Simulation summary

cubic Ag6InSn (Fm-3m, cubic); DFT-HSE06; calculated E_gap 0.00 eV
tetragonal CaF4Hg (P4/mmm, tetragonal); BLYP; volume 14.5 Å3/atom
ScBi3S6 (R-3); r2SCAN+SOC (remark: doubtful: it includes the strain energy of another functional's geometry); formation energy -0.75 eV per atom
monoclinic GeLi2S2Se2Zn (C2, monoclinic); DFT (LDA); formation energy -0.85 eV per atom